Crystal	Symmetry	Case	Functional	Remark	Result
VFe14Ir	Cmmm	-	r2SCAN	doubtful	lattice constant a 5.773 Å; lattice constant b 8.221 Å; lattice constant c 8.133 Å
Y3BiO7	P-1	germanium substitutional on bismuth (site 2 of 2), 1 out of 4	HSE06	-	lattice constant a 6.470 Å; lattice constant b 6.401 Å; lattice constant c 7.554 Å; mean distance from the doped site to its 6 nearest neighbours 1.906 Å; change in volume per atom -2.193 %